DFT results

We ran PBEsol on Ca3 F2 Sn1 [Cmcm, No. 63] (+0.8% biaxial strain in the (001) plane) and found that its volume per atom is 22.6 Å^3/atom.